{"formula": "α-cristobalite SiO2(101) surface with a single-silanol density of 4.9 nm⁻²", "case": "reaction O-SiMe2(NMe2)* + H2O + H2O → O-SiMe2(OH)* + HNMe2 + H2O (co-reactant's ligand exchange; following O-H* + SiMe2(NMe2)2 → O-SiMe2(NMe2)* + HNMe2; the grafted Si is bonded to one O of the surface), 1.63 nm² surface cell", "xc": "r²SCAN+rVV10", "Si-O internuclear distance across the new bond in the optimized product structure [Å]": 1.66}